DFT results

a free-standing (0001) film of 6 cation layers cut from wurtzite (P63mc) GaN, 2×2 cell, with 4 × (F⁻ added on the positive face and H⁺ added on the negative face) per 35 Å² cell | r²SCAN+rVV10 (remark: not checked against measurements; the relaxation didn't fully converge; includes the effect of the field from its faces' net charge) | excess stress per face along the cell's 6.37 Å edge (positive if tensile): 2.62 N/m | excess stress per face perpendicular to the cell's 6.37 Å edge (positive if tensile): 2.51 N/m | magnitude of the shear excess stress per face along the cell's 6.37 Å edge: 0.00 N/m